LDA gives orthorhombic Sc2SbBi (010) (Pbcm) (t_film = 7.2 Å) a vacuum work function of 4.9 eV.

vdW-DF3-opt1 predicts that tetragonal Ru-Pt-Ni-Al compound Ru2PtNiAl4 (110) (P4/mmm) (t_film = 6.4 Å) has a vacuum work function of 5.0 eV.

HSE06 gives a (001) film of Ge3Te4 (about 12 Å thick, with Se for the outermost Te) a vacuum work function of 5.2 eV.

BEEF-vdW predicts that the (001) surface of TaSi (P213) (7.5 Å film) (remark: doubtful) has a vacuum work function of 4.3 eV.

PBEsol gives the (10-11) facet of rhombohedral La2AuAl6Ge4 (lanthanum gold aluminum germanide) (R-3m) (t_film = 11.0 Å) a vacuum work function of 3.5 eV.

vdW-DF-cx predicts that the (001) facet of orthorhombic NbNiSi (niobium nickel silicide) (Pnma) (t_film = 10.5 Å) has a vacuum work function of 4.0 eV.

r²SCAN gives cubic Hf-Mn-Ir-Rh compound HfMnIrRh (110) (F-43m) (t_film = 6.6 Å) a vacuum work function of 4.5 eV.

HSE06 predicts that tetragonal Sr-Au-Zn-Sn compound SrAu2ZnSn (100) (I-4m2) (t_film = 11.0 Å) has a vacuum work function of 3.8 eV.

HSE06 gives a two-dimensional (2D) nanosheet of triniobium octabromide (Nb3Br8) (remark: doubtful) a vacuum work function of 4.5 eV.

HSE06 gives hexagonal Zr-Ga compound Zr2Ga (10-10) (P6_3/mmc) (t_film = 8.3 Å) a vacuum work function of 3.8 eV.

r²SCAN predicts that orthorhombic Au-In-Sn compound Au4InSn2 (010) (Pbam) (t_film = 5.2 Å) has a vacuum work function of 4.2 eV.

HSE06 predicts that the (001) surface of LaRhSn2 (Cmcm) (4.6 Å film) has a vacuum work function of 4.0 eV.

LDA gives a (110) film of Au2Al (about 10 Å thick, with Ag for the outermost Au) a vacuum work function of 4.6 eV.

r²SCAN gives the (110) facet of tetragonal Au3InSb2 (gold indium antimonide) (I4/mmm) (t_film = 8.4 Å) a vacuum work function of 4.4 eV.

r²SCAN predicts that the (101) surface of ScNi2Cu4 (I4/mmm) (11.2 Å film) has a vacuum work function of 4.7 eV.

PBEsol gives hexagonal Au-Cu compound AuCu5 (10-10) (P-62m) (t_film = 15.6 Å) a vacuum work function of 4.5 eV.

r2SCAN+SOC gives the (010) surface of RhPtGe2 (Pmn21) (11.1 Å film) a vacuum work function of 4.8 eV.

LDA predicts that the (110) surface of inverse Heusler Fe2CoSi (F-43m) (7.8 Å film) has a vacuum work function of 5.2 eV.

r²SCAN predicts that the (100) facet of monoclinic YSc4N5 (yttrium scandium nitride) (C2/m) (t_film = 4.6 Å) has a vacuum work function of 3.7 eV.

HSE06 gives the (100) surface of MgLaPt (P4/nmm) (10.5 Å film) a vacuum work function of 3.2 eV.

HSE06+D3(BJ) gives a two-dimensional (2D) nanosheet of tetragonal Ti3Te2 (titanium telluride) (I4/mmm) (2L) (remark: doubtful) a vacuum work function of 4.2 eV.

optB88-vdW predicts that the (11-20) facet of rhombohedral PbSnSe2 (lead tin selenide) (R-3m) (t_film = 6.4 Å) has a vacuum work function of 4.3 eV.

HSE06 gives a (001) film of MoCoNi2 (about 8 Å thick ({0001} on the underlying hexagonal axes), with Pt for the outermost Co) a vacuum work function of 5.4 eV.

r2SCAN+rVV10 predicts that the (100) facet of tetragonal MgMnCu2S4 (magnesium manganese copper sulfide) (I-42m) (t_film = 13.3 Å) has a vacuum work function of 5.5 eV.